- cobalt, (0001)-oriented film, about 10 Å thick, with palladium in place of the outermost cobalt: DFT-PBEsol mean nearest-neighbour distance 2.446 Å, out-of-plane distance between the outermost atoms 8.436 Å, distance from a substituent to the closest unsubstituted atom of the slab 2.639 Å
- Pt4S2Se3Te3 (P3m1), arsenic-on-tellurium substitution (site 2 of 3), 1-in-9 replacement: PBE+D3(BJ) energy of substitution -0.18 eV